Simulation summary

Within DFT-r2SCAN, Ga diffusing along the (10-12)[1-210] STGB of hcp Ru (remark: this method missed its lab check; may depend on the cell's width) is found to have an E_m of the Ga interstitial/interstitialcy along [10-1-1] of 1.71 eV.